Computed values

- HgZn₄Te₅ (space group #160): HSE06+D3 volume 28.7 Å³/atom
- Mg₆AuIn₃ (space group #11), (3 1 -1) face: r²SCAN work function 3.85 eV
- Ga2GeSe (space group I-42d): r2SCAN+rVV10 density 5.15 g/cm³, energy above competing phases -2 meV/atom, cohesive energy 3.54 eV/atom
- Gd3BiO3 (space group C2/m): r²SCAN elongation of the equilibrium shape 1.02, flatness of the equilibrium shape 1.15, share of the equilibrium shape on its main form of face 42 %, mean surface energy of the equilibrium shape 0.771 J/m², formation energy of a 5 nm particle -2.836 eV per atom, sphericity of the equilibrium shape 0.90
- hafnium molybdate (space group #12): HSE06 computed band gap 4.40 eV
- Y3In5 (space group Cmcm), (010) surface: r²SCAN work function 4.06 eV
- AuAl₃₁Bi₁₆Sb₁₆ (space group #5): r2SCAN+rVV10 computed band gap 0.00 eV
- cubic KTO: r²SCAN net magnetic moment 0.00 μB/atom
- ZrAu₃ (space group #59): PBEsol density 15.93 g/cm³, energy above competing phases -24 meV/atom, states at Fermi level 0.50 per eV per atom
- Ag11CrV12F72 (space group C2/m): r²SCAN density 3.72 g/cm³, energy above competing phases 16 meV/atom, cohesive energy 4.20 eV/atom
- AgScTe₂ (space group #113): r2SCAN+rVV10 shear modulus 25 GPa, Young's modulus 64 GPa
- La₁₆Ni₇SnIr₈O₄₈ (space group #2): r2SCAN+U formation energy -2.50 eV/atom
- Al(CH₄ON₂)(CH₄PO₃N₂)(CH₅PO₃N₂)₂(OH)₂ (space group #1): HSE06+D3 computed least direct gap 5.45 eV, density 1.76 g/cm³, energy above competing phases 148 meV/atom
- silver ditungstate (space group #2): r²SCAN depth of the self-trapped hole's level 0.57 eV, hole self-trapping energy 0.21 eV
- maricite-type AgMgVO₄, (1 0 1) face: the study of adsorption in HSE06+D4 (starting from r2SCAN's structures) adsorption energy of OH by HSE06+D4 1.16 eV
- BaPr₂CuO₅ (space group #127): r2SCAN+rVV10 volume 14.8 Å³/atom
- chalcopyrite magnesium silicon phosphide: r²SCAN shear modulus 38 GPa, Young's modulus 98 GPa
- Sr₃Sc₂O₆ (space group #139): G₀W₀@r2SCAN computed band gap by G0W0 4.69 eV
- GeSi7 (space group P-43m), interstitial Co: the study of a defect (r2SCAN, against HSE06's band edges) defect's formation energy in mid-gap, under the growth that favours it 2.50 eV, interstitial's formation energy in mid-gap, from its element 1.29 eV
- Cs₂CdFe(CN)₆ (space group #225): r²SCAN net magnetic moment 0.00 μB/atom
- LaNi₂B₂ (space group #139): r²SCAN shear modulus 48 GPa, Young's modulus 127 GPa
- Ba₂TaN₃ (space group #15): r²SCAN formation energy -1.32 eV/atom
- Tb2NiRh2 (space group Cmce): r²SCAN (remark: 4f moments left out) net magnetic moment 0.00 μB/atom
- Ba₃AlSb₃ (space group #64), (0 0 1) face: r²SCAN adsorption energy of whole CH4 in r2SCAN -0.13 eV